Calculated properties

[r2SCAN meta-GGA] Ta₂Nb₂V₃N₇ (C2/m): formation enthalpy = -1.1 eV atom⁻¹
[DFT (PBE)] BaAl₂HfO₆ (Imm2): conduction-band effective mass = 1.57 m_e
[DFT (PBEsol)] InAl3As2N2 (C2): formation enthalpy = -0.6 eV atom⁻¹
[AM05] BiSnSbS4, sheet (remark: doubtful): ionisation energy = 5.8 eV